Task: estimate the mBEEF result for dimolybdenum trisulfide (No. 11) (under biaxial strain of +2.25% in the (001) plane) (remark: doubtful: the average over energy may be far from the value at the Fermi level itself, and can even change the other way).
Answer: mean density of states in a window of roughly ±0.2 eV centred on EF 0.383 states/eV per atom

Task: estimate the r2SCAN result for Sc6Ru3Au2 (No. 71).
Answer: heat of formation -0.64 eV atom⁻¹

Q: What does MS1 give for Ga3Al2P4As (R3m) (+1.5% biaxial strain in the (0001) plane)?
A: The average volume per atom is 21.5 A^3/atom.

Task: estimate the v2-sregTM result for InVF6 (No. 225).
Answer: magnetization M 0.25 μB/atom

Task: estimate the PBEsol+SOC result for NbCo2Si (No. 225).
Answer: magnetization M 0.42 μB/atom

Q: What does MACE-MPA-0 (machine-learned potential) give for IrCo5Ag2 (No. 38)?
A: The minimum optical phonon frequency ω_min at the Γ point (imaginary modes negative) is 49.34 1/cm.

Task: estimate the PET-OMat-S+D3(BJ) (machine-learned potential) result for LiCd2GaSe3S (No. 1).
Answer: transverse acoustic velocity vT in polycrystalline form 1.804 km s⁻¹ and ΘD (elastic) 206.9 K

Q: What does HSE12s+SOC give for ScTaPt4Ga2 (P-6m2) (at 9 GPa)?
A: The calculated band-gap energy is 0.00 eV.

Task: estimate the LAK result for CsSr2BiO5 (No. 71).
Answer: average volume per atom 18.2 A^3/atom

Task: estimate the PBEsol result for ZrPdSb (No. 62).
Answer: heat of formation -0.80 eV atom⁻¹

Q: What does PBEsol give for Sc2Ti2Ni7Pd5 (No. 121) (under biaxial strain of +3% in the (001) plane)?
A: The mean density of states in a window of roughly ±0.4 eV centred on EF is 0.769 states/eV per atom, the total energy per atom referenced to zero strain is 15.65 meV/atom and the average in-plane normal stress (+ tensile, − compressive) is 6.174 GPa.

Task: estimate the HSE06 result for Sn3Mg2Se2Te3 (Immm) (+1.5% biaxial strain in the (001) plane, other dimensions held).
Answer: mean nearest-neighbour (NN) spacing 2.930 Å, shortest Te–neighbor distance in the first coordination shell 3.022 Å and longest center-to-vertex distance in the Te coordination polyhedron 3.195 Å

Task: estimate the MS-B86bl result for LaMnAl6 (No. 123) (moments aligned ferromagnetically) (remark: doubtful: it includes the strain energy of another functional's geometry).
Answer: heat of formation -0.25 eV atom⁻¹

Task: estimate the r2SCAN result for TiNb2Ge2 (No. 127).
Answer: average volume per atom 16.4 A^3/atom

Q: What does MACE-MPA-0 (machine-learned potential) give for CdInSbS (No. 160)?
A: The heat of formation is -0.34 eV atom⁻¹.

Q: What does HSE06 give for SbAl7P2As6 (No. 6)?
A: The mean bond length between the Sb site and its 4 nearest neighbours is 2.711 Å.